First-principles data

Within HSE06, Mg3Bi2 (P42/nmc) is found to have a calculated Eg (direct) of 0.58 eV. Experimentally, MgTe (P63mc) has a band gap of 3.49 eV (β, wurtzite, direct). Within HSE06, wurtzite MgTe (P63mc) is found to have a calculated Eg (direct) of 3.37 eV. Within Kwant, on bands from HSE06 with spin-orbit coupling, Ga₃ZnCdAs₃S₂ (#8) (donors: 5, acceptors: 5, bias: 0.3) is found to have a tunnel current density J_tun at a reverse voltage of 0.3 V of 4.7 log₁₀ of A/cm², a tunnelling resistance at zero bias of -4.6 log₁₀ of Ω cm² and a peak tunnelling current density under forward bias of 3.1 log₁₀ of A/cm². SnTiO₃ (#163) was studied in r2SCAN, where its highest hole effective mass in any crystal direction equals 0.52 m_e, its splitting between the top two valence bands at the VBM equals 1.00 eV, its smallest separation ΔE_min to the next band for near-edge hole states equals 0.60 eV and its splitting between the spin-up and spin-down valence band maxima equals 0.00 eV.